{"formula": "VTaO4", "sg": "I-4m2", "case": "(100) face, d_slab = 5.8 Å", "xc": "GGA-PBEsol", "density of states within about 0.2 eV of the Fermi energy [states/eV per atom]": 0.454, "spin polarisation near the Fermi level [%]": 85.93, "largest atomic spin magnetic moment [Bohr magnetons]": 1.529}